First-principles data

## neutral Se atom interacting with a neutral Rh atom in vacuum, lowest electronic state found, unrestricted calculation
scalar-relativistic MP2 results
remark: unlike r2SCAN's
Nα − Nβ at R = 1.3 Å: 1
Nα − Nβ at R = 1.4 Å: 1

## an isolated pair of neutral Cr and Lu atoms, lowest electronic state found, spin-unrestricted
scalar-relativistic CCSD(T) results
remark: unlike r2SCAN's
Nα − Nβ at R = 1.5 Å: 1

## neutral Mg atom interacting with a neutral Co atom in vacuum, lowest electronic state found, unrestricted calculation
scalar-relativistic Hartree-Fock results
remark: unlike r2SCAN's
Nα − Nβ at R = 2 Å: 5
Nα − Nβ at R = 2.2 Å: 5

## isolated system of two neutral mercury atoms, lowest electronic state found, unrestricted calculation
scalar-relativistic r2SCAN results
remark: spin-contaminated, so the true ground state's may differ
Nα − Nβ at R = 0.5 Å: 0.00

## neutral Mg atom interacting with a neutral Lu atom in vacuum, lowest electronic state found, unrestricted calculation
scalar-relativistic r2SCAN results
remark: spin-contaminated, so the true ground state's may differ
Nα − Nβ at R = 2 Å: 1
Nα − Nβ at R = 2.2 Å: 1
Nα − Nβ at R = 2.6 Å: 1
Nα − Nβ at R = 2.8 Å: 1

## an isolated pair of neutral Hf atoms, lowest electronic state found, spin-unrestricted
scalar-relativistic r2SCAN results
Nα − Nβ at R = 1.1 Å: 2
Nα − Nβ at R = 1.2 Å: 2
Nα − Nβ at R = 1.3 Å: 2
Nα − Nβ at R = 1.8 Å: 2
Nα − Nβ at R = 2 Å: 2
Nα − Nβ at R = 2.2 Å: 2

## neutral Sc atom interacting with a neutral Re atom in vacuum, lowest electronic state found, unrestricted calculation
scalar-relativistic CCSD(T) results
remark: unlike r2SCAN's
Nα − Nβ at R = 2 Å: 0.00

## an isolated pair of neutral Lu and Os atoms, lowest electronic state found, spin-unrestricted
scalar-relativistic r2SCAN results
remark: spin-contaminated, so the true ground state's may differ
Nα − Nβ at R = 0.45 Å: 1
Nα − Nβ at R = 0.5 Å: 1